DFT results

Formula & Symmetry & Case & Functional & Conductivity mass of electrons (n = 10¹⁹ cm⁻³, T = 600 K) [mₑ] & Electron Fermi-surface complexity factor (carrier density 10¹⁹ cm⁻³, T = 600 K) & Peak thermoelectric power factor (PF) for electrons along the most favorable axis at 600 K with a constant relaxation time of 10 fs [μW/(cm K²)] & Hole conductivity effective mass at 600 K and a carrier concentration of 10¹⁹ cm⁻³ [mₑ] & Hole Fermi-surface complexity factor (carrier density 10¹⁹ cm⁻³, T = 600 K) & Best-axis power factor S²σ at optimal hole doping at 600 K for a relaxation time of 10 fs [μW/(cm K²)] \\
\hline
K3Au3P2 & R-3m & temperature: 600, doping: 19 & DFT-r2SCAN & 0.37 & 5.3 & 61.7 & 0.90 & 5.1 & 53.1 \\
Cs$_3$Ag$_3$Sb$_2$ & R$\bar{3}$m & temperature: 600, doping: 19 & DFT-PBEsol & 0.46 & 2.2 & 51.3 & 1.04 & 3.2 & 31.2 \\
thallium indium selenide (TlInSe$_2$) & R3m & temperature: 600, doping: 19 & DFT-r2SCAN & 0.29 & 5.3 & 45.0 & 0.40 & 3.0 & 37.7 \\
Rb$_2$AuBi & Cmcm & temperature: 600, doping: 19 & DFT-r2SCAN & 0.39 & 1.7 & 69.0 & 2.52 & 1.5 & 52.2 \\